DFT results

PET-OMat-S (machine-learned potential) predicts that MnFe2CoNi12 in R-3m, no. 166 has an incompressibility of 174 GPa.

PBE+D3 gives Cd2PI in R3m, no. 160 (-1.5% equibiaxial strain in (0001)) a strain energy of 4.595 meV per atom and an average in-plane stress (tensile positive) of -1.525 GPa.